Compound  Space group  Case  Functional  Result
OsP₄  C2/m  no spin  r2SCAN meta-GGA  formation energy from the elements -0.43 eV/atom
RbCrMo₂O₈  P3̄  -  r2SCAN meta-GGA  mean atomic volume 16.8 Å3/atom